r²SCAN gives an O atom (bonded to 1 In, 2 Ga and 1 Zn; 2.61 Å from the defect) at an O vacancy holding one H (charge -1; as H on metal; the missing O was bonded to 3 In and 1 Zn; nearest metals Zn at 1.7 Å, In at 2.0 Å, In at 2.3 Å, In at 2.3 Å and Zn at 3.0 Å) in amorphous-phase InGaZnO4 (remark: such values missed their lab check; a learned potential made the glass; it may ionize in a larger cell; metals trap two of the electrons, and in HSE06 such forms are almost never as stable as charge +1) a ¹⁷O quadrupole coupling constant (C_Q) of 1.00 MHz and an EFG tensor asymmetry of 0.84.